{"formula": "ordered Sr0.5Ca0.5F2", "sg": "P4/mmm, tetragonal", "case": "(1+1) SL", "xc": "r²SCAN", "ρ [g/cm³]": 3.813, "avg. NN distance rNN [Å]": 2.407, "lattice parameter a [Å]": 3.964, "lattice parameter c [Å]": 5.646, "average bond length from Ca to its 8 closest atoms [Å]": 2.393, "average bond length from Sr to its 8 closest atoms [Å]": 2.474}
{"formula": "Au1 Br1 Cl1", "sg": "P2_1/m, monoclinic", "xc": "rVV10", "ρ [g/cm³]": 6.306, "avg. NN distance rNN [Å]": 2.539, "lattice parameter a [Å]": 6.688, "b lattice parameter [Å]": 3.746, "lattice parameter c [Å]": 7.142, "β (conventional cell) [degrees]": 113.2}
{"formula": "As1 Mg1 N4 P1", "sg": "Cc, monoclinic", "xc": "r²SCAN", "ρ [g/cm³]": 3.543, "avg. NN distance rNN [Å]": 1.729, "lattice parameter a [Å]": 7.112, "b lattice parameter [Å]": 12.59, "lattice parameter c [Å]": 5.217, "β (conventional cell) [degrees]": 131.7}
{"formula": "NbPt3", "sg": "I4/mmm", "xc": "r²SCAN", "ρ [g/cm³]": 18.01, "avg. NN distance rNN [Å]": 2.784, "lattice parameter a [Å]": 3.938, "lattice parameter c [Å]": 8.067, "average Pt-site bond length (12 nearest neighbors) [Å]": 2.807}
{"formula": "Cl6 Cs2 K1 Y1", "sg": "Fm-3m, cubic", "xc": "r²SCAN", "ρ [g/cm³]": 2.877, "avg. NN distance rNN [Å]": 2.926, "lattice parameter a [Å]": 11.19, "average Y-site bond length (6 nearest neighbors) [Å]": 2.625, "experiment": "a = 11.128 Å (elpasolite (cubic K2NaAlF6 type), powder X-ray diffraction)"}
{"formula": "Cu1 Hf1 Pd1 Pt1", "sg": "Pmmm, orthorhombic", "xc": "r²SCAN", "ρ [g/cm³]": 14.59, "avg. NN distance rNN [Å]": 2.772, "lattice parameter a [Å]": 3.832, "b lattice parameter [Å]": 4.005, "lattice parameter c [Å]": 4.030, "average Cu-site bond length (12 nearest neighbors) [Å]": 2.798}
{"formula": "Al1 In1 P1 Sb1", "sg": "R3m, rhombohedral", "xc": "r²SCAN", "ρ [g/cm³]": 4.456, "avg. NN distance rNN [Å]": 2.539, "lattice parameter a [Å]": 4.254, "lattice parameter c [Å]": 42.01, "average Al-site bond length (4 nearest neighbors) [Å]": 2.568}
{"formula": "As1 P1 Rh2 Zr2", "sg": "P-4m2, tetragonal", "xc": "r²SCAN", "ρ [g/cm³]": 7.535, "avg. NN distance rNN [Å]": 2.599, "average bond length from As to its 4 closest atoms [Å]": 2.624, "average bond length from P to its 4 closest atoms [Å]": 2.587}
{"formula": "Al1 Bi3 Ga2 H3 Rb3", "sg": "R3, rhombohedral", "xc": "r²SCAN", "ρ [g/cm³]": 5.210, "avg. NN distance rNN [Å]": 2.204, "lattice parameter a [Å]": 7.827, "lattice parameter c [Å]": 18.98, "avg. NN distance (Al) [Å]": 1.650}
{"formula": "Ge1 Hf1 Mg1 O5", "sg": "Cmc2_1, orthorhombic", "xc": "r²SCAN", "ρ [g/cm³]": 6.177, "avg. NN distance rNN [Å]": 1.914, "lattice parameter a [Å]": 3.817, "b lattice parameter [Å]": 10.00, "lattice parameter c [Å]": 10.01, "average bond length from Ge to its 6 closest atoms [Å]": 1.933}
{"formula": "In1 Sc1 Zn2", "sg": "P4/mmm, tetragonal", "xc": "r²SCAN", "ρ [g/cm³]": 6.595, "avg. NN distance rNN [Å]": 2.947, "lattice parameter a [Å]": 4.211, "lattice parameter c [Å]": 4.125, "average In-site bond length (12 nearest neighbors) [Å]": 2.958}
{"formula": "Ba2CN2O", "sg": "R-3m", "xc": "HSE", "ρ [g/cm³]": 4.503, "avg. NN distance rNN [Å]": 2.004, "lattice parameter a [Å]": 4.101, "lattice parameter c [Å]": 25.12, "average Ba-site bond length (6 nearest neighbors) [Å]": 2.793}
{"formula": "Al2 Bi2 Sr1", "sg": "P6_3/mmc, hexagonal", "xc": "r²SCAN", "ρ [g/cm³]": 5.775, "avg. NN distance rNN [Å]": 2.839, "lattice parameter a [Å]": 4.482, "lattice parameter c [Å]": 18.50, "average Bi-site bond length (3 nearest neighbors) [Å]": 2.813}
{"formula": "calcium stannate (CaSnO3)", "sg": "Cmcm, orthorhombic", "xc": "r²SCAN", "ρ [g/cm³]": 5.602, "avg. NN distance rNN [Å]": 2.130, "lattice parameter a [Å]": 3.131, "b lattice parameter [Å]": 10.38, "lattice parameter c [Å]": 7.547, "average bond length from Sn to its 6 closest atoms [Å]": 2.091, "experiment": "CaSnO3 (perovskite type, Pnma): density = 5.572 g/cm³ (X-ray cell volume)"}
{"formula": "Ag1 O2 Pd1", "sg": "Pmmm, orthorhombic", "xc": "GGA-PBEsol", "ρ [g/cm³]": 7.638, "avg. NN distance rNN [Å]": 2.036, "lattice parameter a [Å]": 2.988, "b lattice parameter [Å]": 3.335, "lattice parameter c [Å]": 5.374, "average Pd-site bond length (4 nearest neighbors) [Å]": 1.996}
{"formula": "Cu4 Ni1 Rh2", "sg": "I4/mmm, tetragonal", "xc": "r²SCAN", "ρ [g/cm³]": 9.169, "avg. NN distance rNN [Å]": 2.481, "lattice parameter a [Å]": 5.798, "lattice parameter c [Å]": 5.589, "average Cu-site bond length (6 nearest neighbors) [Å]": 2.481}
{"formula": "molybdenum trisulfide (MoS3)", "sg": "Pnma, orthorhombic", "xc": "r2SCAN+rVV10", "ρ [g/cm³]": 3.259, "avg. NN distance rNN [Å]": 2.184, "lattice parameter a [Å]": 14.93, "b lattice parameter [Å]": 4.420, "lattice parameter c [Å]": 5.935, "average S-site bond length (first coordination sphere) [Å]": 2.261}
{"formula": "Ga1 O3 Sc1", "sg": "P6_3/mmc, hexagonal", "xc": "GGA-PBEsol", "ρ [g/cm³]": 4.932, "avg. NN distance rNN [Å]": 1.966, "lattice parameter a [Å]": 3.286, "lattice parameter c [Å]": 11.72, "average Sc-site bond length (6 nearest neighbors) [Å]": 2.134}
{"formula": "Al3 Ir1 Mo3 Ru1", "sg": "P3m1, trigonal", "xc": "r²SCAN", "ρ [g/cm³]": 8.815, "avg. NN distance rNN [Å]": 2.525, "lattice parameter a [Å]": 4.269, "lattice parameter c [Å]": 7.901, "average Ru-site bond length (8 nearest neighbors) [Å]": 2.583}
{"formula": "vanadium(III) fluoride (VF3)", "sg": "Pm-3m, cubic", "xc": "r²SCAN", "ρ [g/cm³]": 3.152, "avg. NN distance rNN [Å]": 1.923, "lattice parameter a [Å]": 3.846, "average V-site bond length (6 nearest neighbors) [Å]": 1.923, "experiment": "VF3 (R-3c): density = 3.363 g/cm³ (292 K)"}
{"formula": "Ir1 Mn1", "sg": "Pmma, orthorhombic", "xc": "r²SCAN", "remark": "not the ground state; doubtful", "ρ [g/cm³]": 16.63, "avg. NN distance rNN [Å]": 2.515, "lattice parameter a [Å]": 4.116, "b lattice parameter [Å]": 2.638, "lattice parameter c [Å]": 4.546, "average Mn-site bond length (12 nearest neighbors) [Å]": 2.584}
{"formula": "Cs2KZrOH5", "sg": "I4mm", "xc": "HSE", "ρ [g/cm³]": 3.310, "avg. NN distance rNN [Å]": 2.316, "lattice parameter a [Å]": 6.609, "lattice parameter c [Å]": 9.583, "average H-site bond length (first coordination sphere) [Å]": 2.065}
{"formula": "NaLiMgSe2", "sg": "P3m1", "xc": "r²SCAN", "ρ [g/cm³]": 3.179, "avg. NN distance rNN [Å]": 2.628, "lattice parameter a [Å]": 4.250, "lattice parameter c [Å]": 7.086, "average Se-site bond length (first coordination sphere) [Å]": 2.751}
{"formula": "Nb1 O6 Sb1 Sr1", "sg": "Cm, monoclinic", "xc": "r²SCAN", "ρ [g/cm³]": 4.956, "avg. NN distance rNN [Å]": 1.965, "lattice parameter a [Å]": 10.07, "b lattice parameter [Å]": 3.907, "lattice parameter c [Å]": 7.564, "β (conventional cell) [degrees]": 116.3}
{"formula": "ordered CdTe0.25S0.75", "sg": "P-43m, cubic", "xc": "r²SCAN", "ρ [g/cm³]": 5.056, "avg. NN distance rNN [Å]": 2.597, "lattice parameter a [Å]": 6.047, "average bond length from Te to its 4 closest atoms [Å]": 2.770, "average bond length from S to its 4 closest atoms [Å]": 2.572}
{"formula": "Al3 Ca2 Ga1 Te8", "sg": "Pm, monoclinic", "xc": "r²SCAN", "ρ [g/cm³]": 4.619, "avg. NN distance rNN [Å]": 2.736, "lattice parameter a [Å]": 6.682, "b lattice parameter [Å]": 11.55, "lattice parameter c [Å]": 6.687, "β (conventional cell) [degrees]": 119.3}
{"formula": "Ag5 P2 Pt1 Y2", "sg": "Fmm2, orthorhombic", "xc": "r²SCAN", "ρ [g/cm³]": 8.341, "avg. NN distance rNN [Å]": 2.631, "lattice parameter a [Å]": 7.734, "b lattice parameter [Å]": 8.155, "lattice parameter c [Å]": 12.30, "avg. NN distance (Pt) [Å]": 2.437}
{"formula": "Cl6 Cs2 Rb1 Rh1", "sg": "Fm-3m, cubic", "xc": "r²SCAN", "ρ [g/cm³]": 3.480, "avg. NN distance rNN [Å]": 2.722, "lattice parameter a [Å]": 10.84, "average Rb-site bond length (6 nearest neighbors) [Å]": 3.068}
{"formula": "Nb3S5Te", "sg": "Cm", "xc": "rVV10", "ρ [g/cm³]": 4.855, "avg. NN distance rNN [Å]": 2.534, "lattice parameter a [Å]": 5.928, "b lattice parameter [Å]": 10.26, "lattice parameter c [Å]": 6.629, "β (conventional cell) [degrees]": 106.1}
{"formula": "Ga4N3P", "sg": "P3m1", "xc": "r²SCAN", "ρ [g/cm³]": 5.484, "avg. NN distance rNN [Å]": 1.994, "lattice parameter a [Å]": 3.336, "lattice parameter c [Å]": 11.05, "average P-site bond length (4 nearest neighbors) [Å]": 2.247}
{"formula": "tantalum diboride (TaB2)", "sg": "R-3m, rhombohedral", "xc": "r²SCAN", "ρ [g/cm³]": 10.71, "avg. NN distance rNN [Å]": 1.999, "lattice parameter a [Å]": 3.012, "lattice parameter c [Å]": 11.99, "average Ta-site bond length (8 nearest neighbors) [Å]": 2.395, "experiment": "TaB2 (P6/mmm): density = 12.38 g/cm³"}
{"formula": "Rh1 S1 Sc1", "sg": "F-43m, cubic", "xc": "r²SCAN", "ρ [g/cm³]": 5.805, "avg. NN distance rNN [Å]": 2.557, "lattice parameter a [Å]": 5.905, "average S-site bond length (4 nearest neighbors) [Å]": 2.557}